Crystal; Symmetry; Case; Method; Remark; Formation enthalpy [eV per atom]
Ba3Ge4; Immm, no. 71; -; SCAN+rVV10; doubtful: it includes the strain energy of another functional's geometry; -0.64
Sc2SeTe2; R3m; -; rev-vdW-DF2; -; -1.35
Ta5C3P2; R-3m, no. 166; -; DFT-PBEsol; -; -0.79
LaAuO2; P2/c; -; MS2; doubtful: it includes the strain energy of another functional's geometry; -2.25
C10H10I2N2Pd; C2/m, no. 12; -; r²SCAN+rVV10; -; -0.11
Ni9ZnBi2; P4/mmm, no. 123; -; DFT-r2SCAN; -; 0.11
AgZrPd2; P63/mmc, no. 194; -; DFT-PBEsol; -; -0.42
InGe2Te3; Immm, no. 71; -; PET-OMat-S (machine-learned potential); -; -0.16
Fe5Pt3; C2/m, no. 12; -; DFT-r2SCAN; doubtful: it includes the strain energy of another functional's geometry; -0.22
NiCu2Al4; Cmmm, no. 65; -; DFT-PBEsol; -; -0.34
Co6BGa2; P-62m; spins ferromagnetic; MS-B86bl; doubtful: it includes the strain energy of another functional's geometry; -0.14
VFeCu4; Cmmm, no. 65; -; DFT-PBEsol; doubtful; 0.07
B6As5Sb; Pm, no. 6; -; DFT-r2SCAN; -; 0.00
Cr3Al; Pm-3n; -; SevenNet-0 (machine-learned potential); -; -0.19
Ru2Ge; P63/mmc; -; BEEF-vdW; -; 0.08
Ag2CuSn; Fm-3m, no. 225; -; r²SCAN+rVV10; -; 0.14
HfSi3C4; P-43m; Imm2 order with 50% unlike pairs; DFT-HSE06; -; -0.09
CsAuBr2; P4/nmm, no. 129; -; DFT-r2SCAN; -; -1.08
MgZr2Pt4Zn; R-3m, no. 166; R-3m order with 50% unlike pairs; SevenNet-0 (machine-learned potential); -; -0.85
Al2TeSe; P3m1, no. 156; -; r²SCAN+rVV10; -; -0.59
Cs2TlRhF6; Fm-3m; -; DFT-r2SCAN; -; -2.43
AlB2N3; P63/m; -; DFT (LDA); doubtful: it includes the strain energy of another functional's geometry; -1.33
Rb2KCu3Bi2; R-3m; -; MACE-MPA-0 (machine-learned potential); -; -0.07
InScCl6; C2, no. 5; -; DFT (LDA); -; -1.83
Ti8N; P42/mnm, no. 136; -; PET-OMat-S (machine-learned potential); -; -0.37
Hf2IrRhMn2Ga2; P-4m2, no. 115; -; TPSS; doubtful: it includes the strain energy of another functional's geometry; -0.49
Cs4RbKSb2; P-62m, no. 189; -; PET-OMat-S (machine-learned potential); -; -0.39
MoReS2Te2; Cm, no. 8; -; optB88-vdW; doubtful: it includes the strain energy of another functional's geometry; -0.37
La2Sc3GaN6; Pm, no. 6; -; PET-OMAD-S (machine-learned potential); -; -1.31
Zr4N3O; Cmmm, no. 65; -; DFT-PBEsol; -; -2.14
AgZnSbO4; I-4, no. 82; -; DFT-r2SCAN; -; -1.14
Zr4C2PO; R-3m; -; DFT-PBEsol; -; -1.51